Calculated properties

compound, symmetry, system, method, remark, result, experiment
MnP-type FeP, -, sheared by +2.25% between the [010] and [001] axes, DFT (PBE), doubtful, density of states N(E) averaged over approximately EF ± 0.2 eV 0.218 states/eV per atom, -
ordered Ga0.25Al0.75As, P-3m1, biaxially strained by -2.4% in the (11-20) plane, RPBE, -, density of states N(E) averaged over approximately EF ± 0.2 eV 0.275 states/eV per atom, -
Co2 Ni1 Rh1, Pmm2, uniaxial strain ε = +2.4% along [010], r2SCAN+rVV10, -, density of states N(E) averaged over approximately EF ± 0.2 eV 0.805 states/eV per atom; DOS spin polarization near EF -58.53 %; largest local magnetic moment (spin contribution) 2.045 Bohr magnetons, -
orthorhombic RuB2, -, uniaxial strain ε = -2.4% along [100], DFT (r2SCAN), -, density of states N(E) averaged over approximately EF ± 0.2 eV 0.177 states/eV per atom; ΔE vs. the undeformed cell 6.747 meV atom⁻¹; σ_uniaxial (tensile > 0) -10.51 GPa, -
Co3 Pd1 Te4, P2/m, biaxially strained by -1.2% in the (100) plane, DFT (PBE), doubtful, density of states N(E) averaged over approximately EF ± 0.2 eV 0.931 states/eV per atom; ΔE vs. the undeformed cell 3.286 meV atom⁻¹; average in-plane stress (tensile positive) -2.214 GPa, -
S3 Se1 W1 Zr1, P3m1, -, DFT (LDA), doubtful, density of states N(E) averaged over approximately EF ± 0.2 eV 0.204 states/eV per atom, -
C1 Hf1 N1 Ti1, P4/mmm, biaxially strained by -1% in the (001) plane, AM05, -, density of states N(E) averaged over approximately EF ± 0.2 eV 0.270 states/eV per atom; average Fermi velocity 7.142 10⁵ m/s, -
ordered Hf0.75Zr0.25N, Cmmm, at 6 GPa, PW91, -, density of states N(E) averaged over approximately EF ± 0.2 eV 0.320 states/eV per atom, -
L12 FePt3, Pm-3m, -, DFT (LDA), not the ground state, density of states N(E) averaged over approximately EF ± 0.2 eV 1.191 states/eV per atom; average Fermi velocity 3.040 10⁵ m/s; DOS spin polarization near EF -38.47 %; largest local magnetic moment (spin contribution) 3.170 Bohr magnetons, ordered moment = 3.3 μB (for Fe)
Co1 Rh1, R-3m, at 12 GPa, PBE+rVV10L, -, density of states N(E) averaged over approximately EF ± 0.2 eV 1.525 states/eV per atom; average Fermi velocity 3.674 10⁵ m/s; DOS spin polarization near EF -7.71 %; largest local magnetic moment (spin contribution) 1.568 Bohr magnetons, -
Cr3 N4 Nb1, P4/mmm, lattice parameters set to Ti3NbN4 values, r2SCAN+rVV10, -, density of states N(E) averaged over approximately EF ± 0.2 eV 0.290 states/eV per atom; DOS spin polarization near EF 2.00 %; largest local magnetic moment (spin contribution) 2.945 Bohr magnetons, -
C4 Hf3 N1 Zr2, Cm, "-3% (100) biaxial strain, out-of-plane dimension fixed", DFT (PBEsol), -, density of states N(E) averaged over approximately EF ± 0.2 eV 0.164 states/eV per atom; average in-plane stress (tensile positive) -21.94 GPa, -